{"formula": "rhombohedral AuBi2Sb(10-10) slab", "sg": "#166", "case": "5.0 Å film", "xc": "PET-OMAD-S (machine-learned potential)", "γ_surf [J/m²]": 0.32}
{"formula": "hexagonal Ti3Cu4Si2(10-10) slab", "sg": "#189", "case": "20.9 Å film", "xc": "LDA", "remark": "doubtful: it includes the strain energy of another functional's geometry", "γ_surf [J/m²]": 2.53}
{"formula": "trigonal Ca3N2(11-20) slab", "sg": "#164", "case": "7.7 Å film", "xc": "PBEsol", "γ_surf [J/m²]": 1.02}
{"formula": "monoclinic Cu2HgIn2S5(010) slab", "sg": "#8", "case": "3.9 Å film", "xc": "HISS", "remark": "doubtful: it includes the strain energy of another functional's geometry", "γ_surf [J/m²]": 0.36}